Calculated properties

We ran DFT-r2SCAN on Al$_\text{Ga}$-Hf$_\text{In}$ in InGaZnO$_4$ (indium gallium zinc oxide) [P2/m, no. 10] (an ordered alloy) and found that its binding energy (positive if they attract) (Al_Ga(0) + Hf_In(+1) → Al_Ga–Hf_In(+1)) is 0.06 eV.
When C$_\text{N}$-Vac$_\text{B}$ in c-boron nitride is calculated with PBE0 (remark: C_N–v_B(+1) can rearrange into a lower defect; C_N–v_B can rearrange into a lower defect), the binding energy (positive if they attract) (C_N(+1) + v_B(0) → C_N–v_B(+1)) is 1.99 eV.
We ran DFT-HSE06 on C$_\text{O}$-Li$_\text{i}$ in beta-gallium sesquioxide [C2/m, no. 12] and found that its binding energy (positive if they attract) (Fermi level at mid-gap) is -0.62 eV, its binding energy (positive if they attract) (Fermi level at the conduction band's bottom) is 1.21 eV and its binding energy (positive if they attract) (between neutral defects) is 0.61 eV.
When F on O's site next to N on O's site in rutile GeO2 [P42/mnm] is calculated with DFT-r2SCAN (remark: F_O–N_O(+6) may not be converged; the host may rearrange around F_O–N_O(+6); N_O(+5) can rearrange into a lower defect; N_O(+5) may not be converged; the host may rearrange around N_O(+5)), the binding energy (positive if they attract) (F_O(+1) + N_O(+5) → F_O–N_O(+6)) is -1.06 eV.
When Ti$_\text{Zr}$-Vac$_\text{Zr}$ in monoclinic zirconium(IV) oxide is calculated with DFT-HSE06 (remark: some electrons of Ti_Zr–v_Zr(-5) may be the host's own; Ti_Zr–v_Zr(-5) may not be converged; Ti_Zr–v_Zr can rearrange into a lower defect; v_Zr can rearrange into a lower defect), the binding energy (positive if they attract) (Fermi level at the conduction band's bottom) is -0.56 eV.
We ran PBE0 on La$_\text{Hf}$-Y$_\text{Hf}$ in HfZrO$_4$ (hafnium zirconate) [Pc, no. 7] (an ordered alloy) and found that its binding energy (positive if they attract) (La_Hf(0) + Y_Hf(0) → La_Hf–Y_Hf(0)) is 0.82 eV and its binding energy (positive if they attract) (La_Hf(-1) + Y_Hf(-1) → La_Hf–Y_Hf(-2)) is -0.18 eV.
When Sn$_\text{In}$-Vac$_\text{In}$ in c-diindium trioxide is calculated with DFT-HSE06 (remark: the host may rearrange around Sn_In–v_In(+2); the host may rearrange around v_In(+1)), the binding energy (positive if they attract) (Sn_In(+1) + v_In(+1) → Sn_In–v_In(+2)) is 0.18 eV.
We ran DFT-r2SCAN on Cu$_\text{Zn}$-Zn$_\text{i}$ in ZnO (zinc monoxide) (remark: Cu_Zn–Zn_i(+2) has rearranged away from the named sites) and found that its binding energy (positive if they attract) (Cu_Zn(0) + Zn_i(+2) → Cu_Zn–Zn_i(+2)) is 0.71 eV.
When Cl$_\text{C}$-H$_\text{i}$ in 4H-carborundum is calculated with DFT-HSE06, the binding energy (positive if they attract) (Cl_C(+3) + H_i(-1) → Cl_C–H_i(+2)) is 2.42 eV, the binding energy (positive if they attract) (Cl_C(+2) + H_i(-1) → Cl_C–H_i(+1)) is 1.99 eV, the binding energy (positive if they attract) (Cl_C(+1) + H_i(-1) → Cl_C–H_i(0)) is 1.56 eV and the binding energy (positive if they attract) (Cl_C(0) + H_i(-1) → Cl_C–H_i(-1)) is 1.06 eV.
We ran DFT-HSE06 on Y$_\text{La}$-Vac$_\text{La}$ in hexagonal lanthanum sesquioxide (remark: the host may rearrange around Y_La–v_La(-1); the host may rearrange around v_La(-1)) and found that its binding energy (positive if they attract) (Y_La(0) + v_La(-1) → Y_La–v_La(-1)) is 0.40 eV.
When Vac$_\text{Sn}$-H$_\text{i}$ in rutile tin(IV) oxide is calculated with DFT-HSE06 (remark: v_Sn–H_i(+1) can rearrange into a lower defect; the host may rearrange around v_Sn–H_i(+1); v_Sn–H_i can rearrange into a lower defect; v_Sn(0) can rearrange into a lower defect; the host may rearrange around v_Sn(0); v_Sn can rearrange into a lower defect), the binding energy (positive if they attract) (v_Sn(0) + H_i(+1) → v_Sn–H_i(+1)) is 1.76 eV.
We ran DFT-HSE06 on P on Te's site next to P on Te's site in zinc-blende CdTe [F-43m] (remark: a lower state of P_Te–P_Te(+1) may be missing; the host may rearrange around P_Te(+1)) and found that its binding energy (positive if they attract) (P_Te(-1) + P_Te(+1) + h⁺ → P_Te–P_Te(+1)) is 1.06 eV.
When Be$_\text{In}$-S$_\text{P}$ in InP (indium monophosphide) is calculated with DFT-r2SCAN, the binding energy (positive if they attract) (Be_In(-1) + S_P(+1) → Be_In–S_P(0)) is 0.35 eV.
We ran DFT-HSE06 on Mg$_\text{Hf}$-Mg$_\text{Hf}$ in polar orthorhombic hafnium(IV) oxide [Pca2$_1$, no. 29] (remark: the host may rearrange around Mg_Hf(0)) and found that its binding energy (positive if they attract) (Mg_Hf(-2) + Mg_Hf(0) → Mg_Hf–Mg_Hf(-2)) is 1.10 eV.
We ran DFT-HSE06 on Cl on Se's site next to P on Se's site in 2H-WSe2 [P63/mmc] and found that its binding energy (positive if they attract) (Fermi level at the valence band's top) is 0.36 eV, its binding energy (positive if they attract) (Fermi level at mid-gap) is 0.50 eV, its binding energy (positive if they attract) (Fermi level at the conduction band's bottom) is 0.31 eV and its binding energy (positive if they attract) (between neutral defects) is 1.61 eV.
When In$_\text{Sn}$-Vac$_\text{O}$ in α-tin(II) oxide is calculated with DFT-HSE06, the binding energy (positive if they attract) (Fermi level at the valence band's top) is 0.59 eV, the binding energy (positive if they attract) (Fermi level at mid-gap) is 0.53 eV, the binding energy (positive if they attract) (Fermi level at the conduction band's bottom) is 0.09 eV and the binding energy (positive if they attract) (between neutral defects) is 0.57 eV.
When Zn$_\text{Si}$-C$_\text{i}$ in Si (elemental silicon) is calculated with DFT-HSE06 (remark: Zn_Si–C_i(+1) can rearrange into a lower defect; Zn_Si–C_i(+1) has rearranged away from the named sites; the host may rearrange around Zn_Si–C_i(+1); Zn_Si–C_i can rearrange into a lower defect), the binding energy (positive if they attract) (Zn_Si(0) + C_i(+1) → Zn_Si–C_i(+1)) is 1.76 eV.
When C on N's site next to interstitial F in wurtzite GaN [P63mc] is calculated with DFT-HSE06 (remark: C_N–F_i(+1) can rearrange into a lower defect; the host may rearrange around C_N–F_i(+1); C_N–F_i can rearrange into a lower defect; F_i can rearrange into a lower defect), the binding energy (positive if they attract) (C_N(0) + F_i(+1) → C_N–F_i(+1)) is 2.18 eV.
When Te$_\text{As}$-H$_\text{i}$ in AlAs (aluminium arsenide) is calculated with DFT-HSE06, the binding energy (positive if they attract) (Te_As(+1) + H_i(-1) → Te_As–H_i(0)) is 0.79 eV.
We ran DFT-HSE06 on Na on Ca's site next to Y on Ca's site in CaF2 [Fm-3m] and found that its binding energy (positive if they attract) (Na_Ca(0) + Y_Ca(+1) → Na_Ca–Y_Ca(+1)) is 0.20 eV and its binding energy (positive if they attract) (Na_Ca(-1) + Y_Ca(+1) → Na_Ca–Y_Ca(0)) is 0.56 eV.
We ran DFT-HSE06 on Al$_\text{Zn}$-Cl$_\text{Se}$ in ZnSe (zinc monoselenide) and found that its binding energy (positive if they attract) (Al_Zn(+1) + Cl_Se(+1) → Al_Zn–Cl_Se(+2)) is -0.51 eV.
When Al$_\text{Si}$-Mg$_\text{Si}$ in quartz (silicon(IV) oxide) [P3$_2$21, no. 154] is calculated with DFT-r2SCAN (remark: the host may rearrange around Al_Si–Mg_Si(0); the host may rearrange around Mg_Si(0)), the binding energy (positive if they attract) (Al_Si(0) + Mg_Si(0) → Al_Si–Mg_Si(0)) is 1.21 eV.
When O$_\text{N}$-Vac$_\text{N}$ in AlN (aluminium nitride) is calculated with PBE0, the binding energy (positive if they attract) (O_N(+1) + v_N(+1) → O_N–v_N(+2)) is -0.53 eV, the binding energy (positive if they attract) (O_N(+1) + v_N(0) → O_N–v_N(+1)) is 0.23 eV, the binding energy (positive if they attract) (O_N(+1) + v_N(-1) → O_N–v_N(0)) is 1.10 eV, the binding energy (positive if they attract) (O_N(0) + v_N(-1) → O_N–v_N(-1)) is 1.73 eV and the binding energy (positive if they attract) (O_N(-1) + v_N(-1) → O_N–v_N(-2)) is 1.53 eV.
We ran DFT-HSE06 on Si$_\text{Al}$-O$_\text{i}$ in α-aluminum(III) oxide (remark: the host may rearrange around O_i(+2)) and found that its binding energy (positive if they attract) (Fermi level at the valence band's top) is -0.28 eV.
We ran DFT-r2SCAN on Al$_\text{Si}$-Ti$_\text{Si}$ in beta-trisilicon tetranitride and found that its binding energy (positive if they attract) (Al_Si(-1) + Ti_Si(0) → Al_Si–Ti_Si(-1)) is 0.01 eV and its binding energy (positive if they attract) (Al_Si(-1) + Ti_Si(-1) → Al_Si–Ti_Si(-2)) is -0.65 eV.
We ran DFT-r2SCAN on In$_\text{Ga}$-Mg$_\text{Ga}$ in GaAs (gallium monoarsenide) and found that its binding energy (positive if they attract) (In_Ga(0) + Mg_Ga(-1) → In_Ga–Mg_Ga(-1)) is -0.01 eV.
When Mg$_\text{Ti}$-Vac$_\text{O}$ in rutile (titanium(IV) oxide) is calculated with DFT-HSE06 (remark: sensitive to the host's soft mode), the binding energy (positive if they attract) (Mg_Ti(-2) + v_O(+2) → Mg_Ti–v_O(0)) is 0.29 eV and the binding energy (positive if they attract) (Mg_Ti(-2) + v_O(+1) → Mg_Ti–v_O(-1)) is 0.16 eV.
When Vac$_\text{Be}$-H$_\text{i}$ in wurtzite beryllium monoxide [P6$_3$mc, no. 186] is calculated with DFT-HSE06, the binding energy (positive if they attract) (Fermi level at the valence band's top) is 0.90 eV, the binding energy (positive if they attract) (Fermi level at mid-gap) is 3.81 eV, the binding energy (positive if they attract) (Fermi level at the conduction band's bottom) is -0.92 eV and the binding energy (positive if they attract) (between neutral defects) is 7.46 eV.
When S on As's site next to Zn on Ga's site in CuAu-I ordered InGaAs2 [P-4m2] (an ordered alloy) is calculated with DFT-HSE06, the binding energy (positive if they attract) (S_As(+1) + Zn_Ga(-1) → S_As–Zn_Ga(0)) is 0.53 eV.
When Mg on C's site next to a vacancy of C in C [Fd-3m] is calculated with DFT-HSE06 (remark: Mg_C–v_C(-3) may not be converged), the binding energy (positive if they attract) (Mg_C(-2) + v_C(-1) → Mg_C–v_C(-3)) is 6.50 eV.
When Al$_\text{Zn}$-Vac$_\text{Te}$ in ZnTe (zinc telluride) is calculated with DFT-HSE06 (remark: the host may rearrange around Al_Zn–v_Te(0); Al_Zn–v_Te can rearrange into a lower defect; v_Te can rearrange into a lower defect), the binding energy (positive if they attract) (between neutral defects) is 0.77 eV.